DFT results

crystal & case & functional & remark & core-level O 1s binding-energy shift (relative to O bonded to C and Ti in gaseous Ti(OiPr)4) [eV] \\
\hline
amorphous HfO$_2$ surface at a coverage of 6.7 OH per nm² & O atom (in C9H21O3Ti; bonded to C and Ti, and to Hf of the surface) of the adsorbed product of the step O-H* + Ti(OiPr)4 → O-Ti(OiPr)3* + iPrOH, coverage 0.84 per nm² & PBEsol ΔSCF on r²SCAN+rVV10 geometries & not checked against measurements; one small patch, and a learned potential made the glass; the product may have lower forms & -0.82 \\